DFT results

Task: estimate the HSE06 result for manganese at an interstitial site in diamond cubic Si (charge 0, spin 3/2, about C3v symmetry, nucleus: Si with 4 Si at 2.34 to 2.40 Å and 1 Mn at 2.78 Å, 2.78 Å from the atom with the most spin, mean of 3 alike).
Answer: ∫(ρ↑ − ρ↓) dV over the atom's Voronoi cell -0.047 electrons, s-projected spin magnetization within the atom's PAW sphere 0.001 electrons and Np↑ − Np↓ in the atom's PAW sphere -0.014 electrons